Computed values

Ba$_{2}$O$_{6}$PbZr (space group #123) by HSE06@PBE → calculated smallest direct gap 1.844 eV
Bi3AsSe6, sheet, +4.8% uniaxial strain along a shortest lattice vector, other dimensions held by PBE0@PBE → calculated smallest direct gap 2.094 eV
HgZn3S4 (space group Pm), +2% biaxial strain in the (010) plane by HSE06@PBE → calculated smallest direct gap 1.947 eV
AlIn$_{2}$N$_{5}$Sc$_{2}$ (space group #12), +1.5% uniaxial strain along [010], other dimensions held by DFT-r2SCAN → calculated smallest direct gap 2.043 eV